First-principles data

w-AlN, Hf_Al-V_N associate, charge +1, spin 1/2, about Cs symmetry, nucleus: Al with 4 N at 1.87 to 1.90 Å, 3.28 Å from the atom with the most spin, mean of 2 alike | DD-PBE0 on HSE06 geometries (remark: the isotropic part lacks core polarization) | ²⁷Al Fermi contact coupling A_iso: 10.6 MHz | ²⁷Al anisotropic hyperfine constant b (A∥ = a + 2b): 0.90 MHz